First-principles data

[B2GP-PLYP-D3(BJ)//ωB97X-D3(BJ)] the gas-phase ion-pair formation e⁻ + CoEt(CO)3 → Co(CO)3⁻ + C2H5⁺ + e⁻ (remark: not checked against measurements; the double hybrid and the other functionals disagree): thermochemical threshold at 0 K = 6.61 eV
[r2SCAN-D4//ωB97X-D3(BJ)] dissociative electron attachment to gas-phase MoSF4 yielding MoF4⁻ + S (remark: not checked against measurements): thermochemical threshold at 0 K = 2.02 eV
[ωB97M-V//ωB97X-D3(BJ)] dissociative ionization of gaseous GeHCl2 into GeHCl + Cl⁺ + 2 e⁻ by electron impact (remark: not checked against measurements): thermochemical threshold at 0 K = 15.52 eV
[CCSD(T)//ωB97X-D3(BJ)] dissociative electron capture by TaI to give Ta + I⁻ in the gas phase (remark: not checked against measurements; includes a large, rough spin-orbit shift; a ground state's spin is unsure; an atom's spin-orbit lowering may be too small): thermochemical threshold at 0 K = -0.65 eV
[PBE0-D3(BJ)//ωB97X-D3(BJ)] the gas-phase ion-pair formation e⁻ + Zr(O)H2 → Zr(O)H⁺ + H⁻ + e⁻ (remark: not checked against measurements): thermochemical threshold at 0 K = 9.30 eV
[r2SCAN-D4//ωB97X-D3(BJ)] the gas-phase dissociative ionization e⁻ + CaS → Ca + S⁺ + 2 e⁻ (remark: not checked against measurements): thermochemical threshold at 0 K = 14.32 eV
[PBE0-D3(BJ)//ωB97X-D3(BJ)] gas-phase ion-pair dissociation e⁻ + CFBrI → CFI⁺ + Br⁻ + e⁻ (remark: not checked against measurements): thermochemical threshold at 0 K = 8.19 eV
[r2SCAN-D4//ωB97X-D3(BJ)] gas-phase dissociative electron attachment e⁻ + WF5(OEt) → WF4(OEt)⁻ + F (remark: not checked against measurements): thermochemical threshold at 0 K = 3.96 eV
[PBE0-D3(BJ)//ωB97X-D3(BJ)] SiH3O⁻ + AlCl2 fragmentation channel in DEA to gaseous AlCl2(OSiH3) (remark: not checked against measurements): thermochemical threshold at 0 K = 2.36 eV
[ωB97M-V//ωB97X-D3(BJ)] the gas-phase ion-pair formation e⁻ + MoCl2(PMe3)2 → MoCl2(PMe3)⁻ + PMe3⁺ + e⁻ (remark: not checked against measurements; a ground state's spin is unsure): thermochemical threshold at 0 K = 8.41 eV
[ωB97M-V//ωB97X-D3(BJ)] gas-phase dissociative electron attachment e⁻ + Si(NEt2) → Si⁻ + NEt2 (remark: not checked against measurements): thermochemical threshold at 0 K = 2.60 eV
[CCSD(T)//ωB97X-D3(BJ)] electron-attachment-induced cleavage of vapor-phase RhH2F into neutral RhHF and the atomic hydrogen anion (remark: not checked against measurements; a species has a lower, rearranged form): thermochemical threshold at 0 K = 2.11 eV
[ωB97M-V//ωB97X-D3(BJ)] SiF2(NH2)⁺ formation from gas-phase SiF3(NH2) (e⁻ + SiF3(NH2) → SiF2(NH2)⁺ + F + 2e⁻) (remark: not checked against measurements): thermochemical threshold at 0 K = 14.48 eV
[PBE0-D3(BJ)//ωB97X-D3(BJ)] gas-phase ion-pair formation e⁻ + AlEt2 → AlEt⁺ + C2H5⁻ + e⁻ (remark: not checked against measurements): thermochemical threshold at 0 K = 9.46 eV
[r2SCAN-D4//ωB97X-D3(BJ)] gas-phase reaction e + CH2(SiCl3)2 → SiCl3CHSiCl3⁺ + H + 2e with rearrangement of the fragment ion, parent molecule: bis(trichlorosilyl)methane (remark: not checked against measurements): thermochemical threshold at 0 K = 12.87 eV
[r2SCAN-D4//ωB97X-D3(BJ)] the gas-phase dissociative electron attachment e⁻ + SeHPh → SeH + Ph⁻ (remark: not checked against measurements): thermochemical threshold at 0 K = 2.17 eV
[PBE0-D3(BJ)//ωB97X-D3(BJ)] gas-phase ion-pair formation e⁻ + Al(CH2SiMe3)Cl2 → AlCl2⁻ + CH2SiMe3⁺ (rearranged) + e⁻ (remark: not checked against measurements): thermochemical threshold at 0 K = 7.70 eV
[B2GP-PLYP-D3(BJ)//ωB97X-D3(BJ)] gas-phase dissociative electron attachment e⁻ + TeMe → Te + CH3⁻ (remark: not checked against measurements): thermochemical threshold at 0 K = 2.24 eV
[ωB97M-V//ωB97X-D3(BJ)] gas-phase dissociative ionization e⁻ + MoCp(CO)3 → Mo(CO)3 + Cp⁺ + 2 e⁻ (remark: not checked against measurements): thermochemical threshold at 0 K = 12.37 eV
[ωB97M-V//ωB97X-D3(BJ)] ion-pair dissociation of gaseous RuI into Ru⁺ and I⁻ by electron impact (remark: not checked against measurements; includes a large, rough spin-orbit shift; an atom's spin-orbit lowering may be too small): thermochemical threshold at 0 K = 6.68 eV
[B2GP-PLYP-D3(BJ)//ωB97X-D3(BJ)] gas-phase dissociative ionization e⁻ + MgCp(SH) → MgCp + SH⁺ + 2 e⁻ (remark: not checked against measurements): thermochemical threshold at 0 K = 13.88 eV
[CCSD(T)//ωB97X-D3(BJ)] gas-phase dissociative ionization e⁻ + TaEtCl2 → TaCl2 + C2H5⁺ + 2 e⁻ (remark: not checked against measurements; a ground state's spin is unsure): thermochemical threshold at 0 K = 10.91 eV
[r2SCAN-D4//ωB97X-D3(BJ)] dissociative electron attachment to gas-phase TiFCl yielding TiCl⁻ + F (remark: not checked against measurements): thermochemical threshold at 0 K = 5.52 eV
[ωB97M-V//ωB97X-D3(BJ)] the gas-phase ion-pair formation e⁻ + SiHCl3 → SiHCl2⁺ + Cl⁻ + e⁻ (remark: not checked against measurements): thermochemical threshold at 0 K = 8.89 eV